Simulation summary

hybrid DFT (HSE06) gives F on C's site in C (Fd-3m) (charge 0, spin 3/2, about C3v symmetry, nucleus: F with 1 C at 1.35 Å, part of the defect, 2.02 Å from the atom with the most spin) (remark: a state with opposed spins is lower; not HSE06's ground state; in a test radical the isotropic part was over 25% off the all-electron value) a ¹⁹F principal hyperfine coupling constant (smallest in magnitude) of 909 MHz, a ¹⁹F principal hyperfine coupling constant (intermediate in magnitude) of 999 MHz, a largest-magnitude ¹⁹F HFC tensor principal component of 999 MHz and a core contribution to the ¹⁹F Fermi-contact hyperfine coupling of -44.8 MHz.
hybrid DFT (HSE06) predicts that the nitrogen–vacancy complex (N_{O}–V_{Zn}) in wurtzite ZnO (spin-1/2 center with charge -2, near-Cs symmetry) has a total spin population on the N atoms of 0.90 electrons, a total spin population on the O atoms of 0.06 electrons and a total spin population on the Zn atoms of 0.04 electrons.
r²SCAN+rVV10 gives a 180° (10-10) domain wall in the R3c phase of LiNbO3 (X wall, +3% biaxial strain perpendicular to the polar axis) (remark: not checked against measurements; the cell's two walls differ) an areal energy density of the domain wall of 182 mJ/m² and an activation energy per unit area for moving the entire domain wall one step of 18.0 mJ/m².
RPBE//r²SCAN+rVV10 predicts that the reaction Hf* + CO(g) → Hf(CO)* at a top Hf atom (originally bonded to 4 O and 3 Cl) on chlorinated monoclinic HfO2(-111), with 9.2 Cl per nm² (1.31 nm² cell) (remark: not checked against measurements; includes the strain of a crowded layer; may include a rearrangement of the surface) has a ΔE_uptake of the ligand of -2.40 eV.